Compound; Symmetry; System; Theory; Result; experiment
sarcopside-type Ni3(PO4)2; P21/c; -; r²SCAN+U; "crystal density 4.38 g/cm³; signed distance to the hull of all other phases (positive above) -31 meV atom⁻¹"; -
monocalcium silicate; Pbca; -; DFT-r2SCAN; "crystal density 3.06 g/cm³; signed distance to the hull of all other phases (positive above) 42 meV atom⁻¹; cohesive energy Ec 6.29 eV atom⁻¹"; CaSiO3 (wollastonite, P-1): density 2.9 g/cm³ (specific gravity)
ReIr3; P63/mmc; -; DFT-r2SCAN; "crystal density 22.24 g/cm³; signed distance to the hull of all other phases (positive above) 53 meV atom⁻¹; cohesive energy Ec 7.31 eV atom⁻¹; density of states at the Fermi level 0.85 per eV per atom"; -
calcite-type nitrate of soda; -; -; DFT-r2SCAN; "crystal density 2.32 g/cm³; signed distance to the hull of all other phases (positive above) -249 meV atom⁻¹; cohesive energy Ec 3.88 eV atom⁻¹"; density 2.29 g/cm³ (nitratite, specific gravity), cohesive energy 1795.4 kJ/mol (enthalpy of atomisation at 298.15 K)
ordered SrHf₀.₂₅Ti₀.₇₅O₃; Cmmm; -; r²SCAN+rVV10; "crystal density 5.81 g/cm³; signed distance to the hull of all other phases (positive above) 23 meV atom⁻¹; cohesive energy Ec 6.72 eV atom⁻¹"; -
K2Ta3Cl9; P-1; no spin; DFT-r2SCAN; "crystal density 4.29 g/cm³; cohesive energy Ec 4.41 eV atom⁻¹"; -
sarcopside iron(II) orthophosphate; P2₁/c; -; r²SCAN+U; "crystal density 3.91 g/cm³; signed distance to the hull of all other phases (positive above) -26 meV atom⁻¹"; density 3.94 g/cm³ (sarcopside, calculated from X-ray cell)
K₂GeAs₂; Ibam; -; DFT-r2SCAN; "crystal density 3.23 g/cm³; signed distance to the hull of all other phases (positive above) -30 meV atom⁻¹; cohesive energy Ec 2.78 eV atom⁻¹"; -
Gd2ZnTiO6; P21/c; -; r²SCAN+U; "crystal density 7.46 g/cm³; signed distance to the hull of all other phases (positive above) 15 meV atom⁻¹"; -
CuAlTeS; Cc; -; r²SCAN+rVV10; "crystal density 4.68 g/cm³; signed distance to the hull of all other phases (positive above) 43 meV atom⁻¹; cohesive energy Ec 4.01 eV atom⁻¹"; -
BeZnTe₂; I4̄2d; -; r²SCAN+rVV10; "crystal density 5.46 g/cm³; signed distance to the hull of all other phases (positive above) 6 meV atom⁻¹; cohesive energy Ec 3.14 eV atom⁻¹"; -
TiScB₄; P6/mmm; -; r²SCAN+rVV10; "crystal density 4.09 g/cm³; signed distance to the hull of all other phases (positive above) 2 meV atom⁻¹; cohesive energy Ec 6.75 eV atom⁻¹; density of states at the Fermi level 0.24 per eV per atom"; -
chlormanganokalite (potassium hexachloromanganate(II)); -; -; DFT-r2SCAN; "crystal density 2.29 g/cm³; signed distance to the hull of all other phases (positive above) -9 meV atom⁻¹; cohesive energy Ec 3.39 eV atom⁻¹"; density 2.31 g/cm³ (chloromanganokalite)
YCuSn2; P4/nmm; -; DFT-r2SCAN; "crystal density 7.22 g/cm³; signed distance to the hull of all other phases (positive above) 32 meV atom⁻¹; cohesive energy Ec 4.11 eV atom⁻¹; density of states at the Fermi level 0.45 per eV per atom"; -
RhGdTe; F4̄3m; -; DFT-r2SCAN; "crystal density 9.19 g/cm³; signed distance to the hull of all other phases (positive above) -40 meV atom⁻¹; cohesive energy Ec 5.12 eV atom⁻¹"; -
rutile niobium(IV) oxide; P4₂/mnm; -; DFT-r2SCAN; "crystal density 5.87 g/cm³; signed distance to the hull of all other phases (positive above) 51 meV atom⁻¹; cohesive energy Ec 6.78 eV atom⁻¹; density of states at the Fermi level 0.48 per eV per atom"; "density 5.9 g/cm³ (rutile type); NbO2 (tetragonal, I41/a): cohesive energy 6.9272 eV per atom (0 K)"